DFT results

wurtzite GaN in P63mc, B on Ga's site next to Fe on Ga's site, charge +1, spin 3, about C1 symmetry, nucleus: Ga with 4 N at 1.95 to 1.96 Å, 3.23 Å from the atom with the most spin
functional: PBEsol on HSE06 geometries
remark: a state with opposed spins is lower; not HSE06's ground state; the isotropic part lacks core polarization
isotropic ⁶⁹Ga hyperfine coupling a: 8.56 MHz
axial ⁶⁹Ga hyperfine coupling b (A∥ = a + 2b): 1.07 MHz